| compound | space group | system | theory | result |
|---|---|---|---|---|
| Zr2Co2Au | #71 | - | DFT (PBEsol) | E_form -0.42 eV per atom |
| Sc3Se2S | #71 | -1% [001] uniaxial strain | DFT (r2SCAN) | longest Se bond length in the first coordination shell 2.827 angstrom; average transverse strain 0.307 % |